DFT results

LDA predicts that C11b Ti₂Pd has a frequency of the lowest Γ-point optical mode (negative values denote imaginary frequencies) of 160.4 cm-1.

PET-MAD-S 1.6 (machine-learned potential) gives LuWN₃ (space group #11) a frequency of the lowest Γ-point optical mode (negative values denote imaginary frequencies) of 78.51 cm-1.